DFT results

Crystal & Space group & System & Method & Remark & Electron effective mass [m0] \\
\hline
Ag$_{2}$TeI$_{6}$ & No. 148 & - & optB88-vdW & doubtful & 0.99 \\
Al$_{4}$SnSiTe$_{2}$ & No. 82 & - & mBEEF & doubtful & 0.38 \\
Ga2Al4P3As3 & Pm & -1.5% biaxial strain in the (001) plane, other dimensions held & r2SCAN meta-GGA & - & 0.33 \\
C6H6N4O2 & P-1 & - & rVV10 & doubtful & 2.76 \\
CO$_{2}$ & No. 64 & under 0.5 GPa & DFT-LDA & - & 1.28 \\
GaAlBP$_{3}$ & No. 44 & - & r2SCAN meta-GGA & - & 0.35 \\
SrTaNO$_{2}$ & No. 26 & - & TPSS & - & 0.51 \\
ZnN$_{6}$ & No. 5 & biaxial ε$_{∥}$ = +2.4%, (010) plane & r2SCAN meta-GGA & doubtful & 1.27 \\
P2S3 & P21/c & on the lattice of As2S3 & DFT-LDA & - & 0.51 \\
RaSrSTe & R3m & on the lattice of BaSrSTe & r2SCAN meta-GGA & - & 0.41 \\
C$_{20}$H$_{16}$Br$_{2}$ & No. 2 & under 1.5 GPa & vdW-DF2 & - & 1.59 \\
IrSbP & No. 14 & (001) plane strained biaxially by +1.6%, remaining dimensions unchanged & HSE06 hybrid DFT & - & 0.40 \\